DFT results

According to PBEsol, a (10-11) slab of rhombohedral AlAu4 [R-3m, #166] (5.1 Å film) has a mean distance to the nearest neighbour of 2.606 Å, a distance between the film's outermost nuclei of 4.546 Å and a shortest distance between two atoms of 2.504 Å.

According to PBEsol, a (001) slab of monoclinic AgP2 [P21/c, #14] (3.6 Å film) has a mean distance to the nearest neighbour of 2.233 Å, a distance between the film's outermost nuclei of 2.079 Å and a shortest distance between two atoms of 2.107 Å.

At the PBEsol level, a (110) slab of tetragonal NbP [I41md, #109] (5.9 Å film) shows a mean distance to the nearest neighbour of 2.451 Å, a distance between the film's outermost nuclei of 4.762 Å and a shortest distance between two atoms of 2.363 Å.

At the LDA level, a (11-20) slab of rhombohedral GaInNAs [R3m, #160] (5.4 Å film) shows a mean distance to the nearest neighbour of 2.129 Å, a distance between the film's outermost nuclei of 4.695 Å and a shortest distance between two atoms of 1.879 Å.

According to r2SCAN, a (111) slab of L12 Ni3Ti [Pm-3m, #221] (6.2 Å film) has a mean distance to the nearest neighbour of 2.487 Å, a distance between the film's outermost nuclei of 4.080 Å and a shortest distance between two atoms of 2.479 Å.

According to r2SCAN, a (110) slab of coloradoite (HgTe) (9.2 Å film) has a mean distance to the nearest neighbour of 2.771 Å, a distance between the film's outermost nuclei of 7.533 Å and a shortest distance between two atoms of 2.771 Å.

At the r2SCAN level, a (0001) slab of hexagonal Ga2InAu2 [P63/mmc, #194] (6.4 Å film) shows a mean distance to the nearest neighbour of 2.606 Å, a distance between the film's outermost nuclei of 4.319 Å and a shortest distance between two atoms of 2.541 Å.

According to PBE+D3(BJ), a sheet of BiIn2SbTe6 [Cm] (1 layer) has a mean distance to the nearest neighbour of 2.969 Å, a height between the outermost atoms of 7.297 Å, a lattice constant a of 4.271 Å and a lattice constant b of 7.331 Å.

According to r2SCAN, a (100) slab of tetragonal ordered Sn0.5Ge0.5O2 [P-421m, #113] (6.9 Å film) has a mean distance to the nearest neighbour of 1.884 Å, a distance between the film's outermost nuclei of 6.683 Å and a shortest distance between two atoms of 1.801 Å.

According to PBEsol, a (010) slab of monoclinic Pt2HfSe5Te [Cm, #8] (5.6 Å film) has a mean distance to the nearest neighbour of 2.473 Å, a distance between the film's outermost nuclei of 4.573 Å and a shortest distance between two atoms of 2.376 Å.

According to r2SCAN, a (010) slab of orthorhombic CuAgS [Pnma, #62] (5.9 Å film) has a mean distance to the nearest neighbour of 2.248 Å, a distance between the film's outermost nuclei of 4.554 Å and a shortest distance between two atoms of 2.134 Å.

According to PBE, a (110) slab of monoclinic ordered W0.5Mo0.5Si2 [C2/m, #12] (11.9 Å film) has a mean distance to the nearest neighbour of 2.569 Å, a distance between the film's outermost nuclei of 10.70 Å and a shortest distance between two atoms of 2.529 Å.

According to PBE, a (10-10) surface slab of NiCuTe2 (about 7 Å thick, with Se for the outermost Te) has a mean distance to the nearest neighbour of 2.549 Å, a height between the outermost atoms of 5.296 Å and a distance from a replaced site to the nearest atom of the rest of the film of 2.591 Å.

At the PBEsol level, a (111) slab of cubic ScMg3 [Pm-3m, #221] (5.2 Å film) shows a mean distance to the nearest neighbour of 2.974 Å, a distance between the film's outermost nuclei of 2.922 Å and a shortest distance between two atoms of 2.974 Å.

At the PBEsol level, a (100) surface slab of NiGe (about 8 Å thick, with Si for the outermost Ge) shows a mean distance to the nearest neighbour of 2.306 Å, a height between the outermost atoms of 6.758 Å and a distance from a replaced site to the nearest atom of the rest of the film of 2.279 Å.

According to PBE, a (111) slab of L12 Ni3Pt (4.2 Å film) has a mean distance to the nearest neighbour of 2.513 Å, a distance between the film's outermost nuclei of 2.132 Å and a shortest distance between two atoms of 2.491 Å.